formula; case; theory; remark; thermodynamic transition level ε(0/-1) relative to the valence band maximum of amorphous Si3N4 [eV]
interstitial boron near the interface of SiO2 on Si3N4; 1.1 Å into the amorphous Si3N4 from interface 2, bonded to 1 N + 2 O at charge +3, bonded to 1 N + 1 O + 1 Si at charge -1; TASK; "one site in one model; a metastable level in HSE06; the glass itself may hold the carrier; includes a wider rearrangement of the stack; not converged with the cell's size; the same calculation in HSE06 missed its lab check"; 0.36